First-principles data

crystal	case	theory	remark	¹⁷O C_Q [MHz]
amorphous In-Ga-O with In:Ga = 1:2	O atom (bonded to 1 In and 2 Ga; 2.93 Å from the defect) at an O vacancy with one H 3.4 Å away (charge +1; as H on metal; the missing O was bonded to 1 In and 3 Ga; the metals nearest to the vacant site are Ga at 1.8 Å, Ga at 2.0 Å, Ga at 2.2 Å, In at 2.7 Å and Ga at 3.3 Å)	LAK on r²SCAN geometries	such values missed their lab check; a learned potential made the glass	4.10